Calculated properties

Compound & System & Theory & Remark & Result \\
\hline
elementary step (CH₃)₂NNH₂* → N(CH₃)₂* + NH₂* over Rh(111) in the presence of 3.0 preadsorbed CH₂CHCH₂ species per nm² & slab cell with a surface area of 1.01 nm² & harmonic transition-state theory on optB88-vdW//rev-vdW-DF2 & the same calculation in rev-vdW-DF2 missed its lab check on clean surfaces' barriers; may be too fast, as any rise to the separated fragments isn't counted & log10 of the forward rate constant in s⁻¹ (200 °C) 10.4; log10 of the forward rate constant in s⁻¹ (300 °C) 11.0; log10 of the forward rate constant in s⁻¹ (400 °C) 11.4 \\
the reaction SiF2* → SiF* + F* on Ir(100) & - & harmonic transition-state theory on r2SCAN+rVV10//rev-vdW-DF2 & the same calculation in rev-vdW-DF2 missed its lab check on barriers & log10 of the forward rate constant in s⁻¹ (200 °C) 3.1; log10 of the forward rate constant in s⁻¹ (300 °C) 4.7; log10 of the forward rate constant in s⁻¹ (400 °C) 5.9; log10 of the backward rate constant in s⁻¹ (300 °C, per site at unit coverages) 6.2; log10 of the reaction probability per collision from the gas (300 °C) 0.0 \\
reaction Mo(CH2CHCH2)Cp(CO)2* → Mo(CH2CHCH2)Cp(CO)* + CO* on Mo(110) precovered with 9.1 NH per nm² & slab area 1.75 × 10⁻¹⁴ cm² per cell & harmonic transition-state theory on RPBE//rev-vdW-DF2 & the layer has a lower arrangement that the search missed; may be too fast, as any rise to the separated fragments isn't counted; the reactant is unbound in this method, so this means little & log10 of the forward rate constant in s⁻¹ (200 °C) 3.3; log10 of the forward rate constant in s⁻¹ (300 °C) 5.1; log10 of the forward rate constant in s⁻¹ (400 °C) 6.4 \\
reaction Ru(tmm)(CO)3* + O* → Ru(CO)3* + CH2C(CH2)CH2O* on Ru(10-15) precovered with 8.9 O per nm² & 1.69 nm² cell, tmm: trimethylenemethane & harmonic transition-state theory on RPBE//rev-vdW-DF2 & the layer rearranges into a higher form than its reference, and a lower one may exist; an adsorbed state may be short-lived; the layer rearranges into a lower form than its reference; the layer has a lower arrangement that the search missed; the barrier may be far too high, as the path may not begin at the reactant's lowest pose; the search may have missed a lower arrangement of the layer; the barrier may be too low, as DFT didn't follow the whole path; DFT didn't follow the whole path; may be too fast, as any rise to the separated fragments isn't counted & log10 of the forward rate constant in s⁻¹ (200 °C, per site at unit coverages) -9.0; log10 of the forward rate constant in s⁻¹ (300 °C, per site at unit coverages) -5.1; log10 of the forward rate constant in s⁻¹ (400 °C, per site at unit coverages) -2.3 \\